DFT results

a-InGaZnO4 cooled at a rate of 3 × 10¹² K/s, O atom (bonded to 2 In, 1 Ga and 1 Zn; 3.75 Å from the defect) at interstitial H (charge -1; as a hydroxyl; nearest metals In at 2.3 Å, Ga at 2.5 Å, In at 2.5 Å, Ga at 2.8 Å and Zn at 3.0 Å) | LAK on r²SCAN geometries (remark: such values missed their lab check; a learned potential made the glass; metals trap two of the electrons, and in HSE06 such forms are almost never as stable as charge +1) | ¹⁷O quadrupolar coupling constant C_Q -3.34 MHz